Computed values

| Crystal | Symmetry | Case | lab value | Theory | Remark | Result |
|---|---|---|---|---|---|---|
| InSc2S4 | I41/amd | O substitutional on S, 1 out of 16 | - | GGA-PBEsol | - | ΔE_sub -2.3 eV |
| Zn15Cu | P-6m2 | Ga substitutional on Zn (site 1 of 5), 1 out of 45 | - | r²SCAN+rVV10 | doubtful | ΔE_sub 0.4 eV |
| SiBiTe3 | R-3 | sheet, 2 monolayers | - | r²SCAN+D3(BJ) | - | electron affinity 3.9 eV |
| Sn3TiS4Te4 | C2/m | P substitutional on S, 1 out of 12 | - | HSE06 hybrid DFT | - | ΔE_sub 1.7 eV |
| GaHf2C | R-3m | neutral Hf vacancy, pure-element reservoirs, 28-atom supercell | - | GGA-PBEsol | - | defect formation enthalpy ΔHf 5.4 eV |
| ZnCd2SeTe2 | P3m1 | Sb substitutional on Te (site 3 of 4), 1 out of 16 | - | vdW-DF | doubtful: it includes the strain energy of another functional's geometry | ΔE_sub 1.3 eV |
| In7P3As3Sb | Imm2 | S substitutional on P (site 2 of 3), 1 out of 6 | - | HSE06 hybrid DFT | - | calculated occupied-unoccupied gap 0.000 eV |
| NaS | I4/mmm | - | NaS (α, Na2O2 type, P-62m): density = 2.01 g/cm³ | GGA-PBEsol | - | D_calc 1.608 g/cc; mean nearest-neighbor separation 2.456 Å; average distance d_avg from Na to the 4 nearest atoms 2.799 Å |
| AuRhSr2N | P4/mmm | - | - | HSE06 hybrid DFT | - | bulk modulus 72 GPa |
| MoTiSi3C5 | P3m1 | Nb substitutional on Ti, 1 out of 4 | - | r²SCAN+SOC | - | density of states within about 0.4 eV of the Fermi energy 0.346 states/eV per atom |
| Sn6Ni4Y | I-42m | (001) face, 9.3 Å thin film | - | PET-OMat-S (machine-learned potential) | - | specific surface energy 0.6 J/m^2 |
| Sn3O4 | P21/c | Ga substituting for Sn (3-fold site), 1 in 12 | - | rVV10 | - | total spin moment ms of the cell 1 μ_B |
| Sn2Ag | I4/mmm | - | - | BEEF-vdW | - | density of states within about 0.4 eV of the Fermi energy 0.397 states/eV per atom |
| MgO | - | Ag substitutional on Mg, 1 out of 16 | - | GGA-PBEsol | - | total spin moment ms of the cell 1 μ_B; highest spin magnetic moment among all atomic sites 0.415 μ_B |
| Bi2CuK3Cs2 | R3m | - | - | DFT-LDA | doubtful: it includes the strain energy of another functional's geometry | Cs5CuBi2–K5CuBi2 mixing energy (R-3m endmembers as reference) -13.28 meV/atom |
| SrBaS2O8 | P-3m1 | La substitutional on Sr, 25% La substitution | - | GGA-PBEsol | doubtful: the moment doesn't fit the electron count, so bands are partly filled on this k-mesh | total spin moment ms of the cell 0.750 μ_B; highest spin magnetic moment among all atomic sites 0.173 μ_B |
| Ir3NiZr2 | R-3m | - | - | PET-OMat-S (machine-learned potential) | - | bulk modulus 218 GPa |
| La3Fe2Cu2Si4 | Immm | neutral Fe vacancy, 33-atom cell | - | r2SCAN meta-GGA | - | density of states within about 0.4 eV of the Fermi energy 0.652 states/eV per atom |
| CuSr2Si | R3m | Na substitutional on Sr (site 2 of 2), 1 out of 26 | - | r2SCAN meta-GGA | - | a-axis lattice constant 4.207 Å; cell parameter along the c axis 24.59 Å; mean distance between the dopant and its 6 nearest neighbours 3.113 Å; change in average atomic volume -0.604 % |
| Cu2TeBr6 | R-3 | - | - | DFT-LDA | doubtful | direction-averaged hole mass mh (harmonic mean) 2.018 mₑ |
| CaMgTaN3 | P21/m | (001) surface, 7.7 Å film | - | PET-MAD-S 1.6 (machine-learned potential) | - | specific surface energy 1.8 J/m^2 |
| Y5P4S | I4/m | - | - | GGA-PBEsol | - | elastic stiffness coefficient c33 232.2 GPa; elastic stiffness coefficient c44 47.97 GPa; Hill-averaged Poisson ratio 0.221; polycrystalline longitudinal sound velocity 6.279 km s⁻¹; polycrystalline shear wave velocity 3.760 km s⁻¹; θD^el 444.1 K |
| cubic Cu5Gd | - | - | - | GGA-PBEsol | - | density of states within about 0.4 eV of the Fermi energy 0.485 states/eV per atom; spin polarisation in the vicinity of the Fermi level -10.03 %; highest spin magnetic moment among all atomic sites 6.822 μ_B |
| L12 Pt3In | Pm-3m | (311) surface, 3.6 Å film | - | r²SCAN+SOC | - | vacuum work function 4.8 eV |